When RuZn4Cd2 in I4/mmm is calculated with r²SCAN, the bulk modulus is 105 GPa.
When Zr$_{2}$HfC$_{2}$ in Immm, orthorhombic is calculated with r²SCAN, the bulk modulus is 171 GPa.
When Ca2MgAg4Cd3 in P-4m2 is calculated with PBEsol, the bulk modulus is 57 GPa.
When ordered Si$_{0.5}$Ge$_{0.5}$O$_{2}$ in Cmmm, orthorhombic is calculated with SevenNet-0 (machine-learned potential), the bulk modulus is 247 GPa.
When Co$_{6}$Ru$_{5}$Mn in Cmmm, orthorhombic is calculated with PET-OMat-S (machine-learned potential), the bulk modulus is 170 GPa.
When MgLi2GeS4 in I-42m is calculated with PBEsol, the bulk modulus is 44 GPa.
We ran MACE-MPA-0 (machine-learned potential) on Ti4NbW3Cu4 in P-1 and found that its bulk modulus is 177 GPa.
We ran SevenNet-0 (machine-learned potential) on InCuHf in P-62m, hexagonal (remark: doubtful: it relaxed to a cell whose proportions differ from the given one's by over 8%) and found that its bulk modulus is 114 GPa.